Calculated properties

Al3 Ga8 Y3 in Immm; r²SCAN; Drude plasma energy ħΩ_p 4.22 eV; Fermi velocity v_F (rms) 7.24 ×10⁵ m/s; ρ_0λ product 21.5 ×10⁻¹⁶ Ω m²; lowest plasma frequency ω_p 3.53 eV; maximum plasma frequency 4.79 eV; figure of merit ρλ along the optimal transport axis 17.4 ×10⁻¹⁶ Ω m²
Mg3 Pt2 Sn1 in Pmc21; r²SCAN; Drude plasma energy ħΩ_p 4.73 eV; Fermi velocity v_F (rms) 6.37 ×10⁵ m/s; ρ_0λ product 15.6 ×10⁻¹⁶ Ω m²; lowest plasma frequency ω_p 3.92 eV; maximum plasma frequency 5.57 eV; figure of merit ρλ along the optimal transport axis 12.2 ×10⁻¹⁶ Ω m²
In2Sn7 in P-31m; r²SCAN; Drude plasma energy ħΩ_p 9.02 eV; Fermi velocity v_F (rms) 13.3 ×10⁵ m/s; ρ_0λ product 8.43 ×10⁻¹⁶ Ω m²; lowest plasma frequency ω_p 8.30 eV; maximum plasma frequency 9.36 eV; figure of merit ρλ along the optimal transport axis 7.93 ×10⁻¹⁶ Ω m²
Ni6 Sn1 Zn5 in Cmmm; r²SCAN; Drude plasma energy ħΩ_p 5.52 eV; Fermi velocity v_F (rms) 6.13 ×10⁵ m/s; ρ_0λ product 11.2 ×10⁻¹⁶ Ω m²; lowest plasma frequency ω_p 4.66 eV; maximum plasma frequency 6.67 eV; figure of merit ρλ along the optimal transport axis 8.20 ×10⁻¹⁶ Ω m²
As1 N2 Si1 Ti4 in P-6m2; r²SCAN; Drude plasma energy ħΩ_p 4.03 eV; Fermi velocity v_F (rms) 4.31 ×10⁵ m/s; ρ_0λ product 14.5 ×10⁻¹⁶ Ω m²; lowest plasma frequency ω_p 2.97 eV; maximum plasma frequency 4.46 eV; figure of merit ρλ along the optimal transport axis 11.9 ×10⁻¹⁶ Ω m²
Mg1 Pt1 Rh1 Sn1 in I-4m2; r²SCAN; Drude plasma energy ħΩ_p 6.17 eV; Fermi velocity v_F (rms) 9.52 ×10⁵ m/s; ρ_0λ product 12.9 ×10⁻¹⁶ Ω m²; lowest plasma frequency ω_p 4.65 eV; maximum plasma frequency 8.43 eV; figure of merit ρλ along the optimal transport axis 7.10 ×10⁻¹⁶ Ω m²
Ba7Ta2Nb4O21 in R-3m; r²SCAN; Drude plasma energy ħΩ_p 1.79 eV; Fermi velocity v_F (rms) 3.53 ×10⁵ m/s; ρ_0λ product 58.1 ×10⁻¹⁶ Ω m²; lowest plasma frequency ω_p 0.02 eV; maximum plasma frequency 2.19 eV; figure of merit ρλ along the optimal transport axis 38.7 ×10⁻¹⁶ Ω m²
Ba2NiIrGa6 in R-3m; r²SCAN; Drude plasma energy ħΩ_p 2.21 eV; Fermi velocity v_F (rms) 2.93 ×10⁵ m/s; ρ_0λ product 33.1 ×10⁻¹⁶ Ω m²; lowest plasma frequency ω_p 2.08 eV; maximum plasma frequency 2.27 eV; figure of merit ρλ along the optimal transport axis 32.2 ×10⁻¹⁶ Ω m²
Cu8 Mg1 Y3 in R3m; r²SCAN; Drude plasma energy ħΩ_p 3.68 eV; Fermi velocity v_F (rms) 3.73 ×10⁵ m/s; ρ_0λ product 14.4 ×10⁻¹⁶ Ω m²; lowest plasma frequency ω_p 3.32 eV; maximum plasma frequency 3.84 eV; figure of merit ρλ along the optimal transport axis 13.1 ×10⁻¹⁶ Ω m²
Ti2AgZn in P4/mmm; r²SCAN; Drude plasma energy ħΩ_p 4.52 eV; Fermi velocity v_F (rms) 4.67 ×10⁵ m/s; ρ_0λ product 11.7 ×10⁻¹⁶ Ω m²; lowest plasma frequency ω_p 3.33 eV; maximum plasma frequency 5.01 eV; figure of merit ρλ along the optimal transport axis 9.64 ×10⁻¹⁶ Ω m²
Rh5 Ta3 in Cmmm; r²SCAN; Drude plasma energy ħΩ_p 4.12 eV; Fermi velocity v_F (rms) 3.89 ×10⁵ m/s; ρ_0λ product 12.3 ×10⁻¹⁶ Ω m²; lowest plasma frequency ω_p 3.48 eV; maximum plasma frequency 4.49 eV; figure of merit ρλ along the optimal transport axis 10.3 ×10⁻¹⁶ Ω m²
Fe1 Si1 Tb1 in P4/nmm; r²SCAN; Drude plasma energy ħΩ_p 1.92 eV; Fermi velocity v_F (rms) 1.83 ×10⁵ m/s; ρ_0λ product 28.6 ×10⁻¹⁶ Ω m²; lowest plasma frequency ω_p 1.83 eV; maximum plasma frequency 2.08 eV; figure of merit ρλ along the optimal transport axis 25.2 ×10⁻¹⁶ Ω m²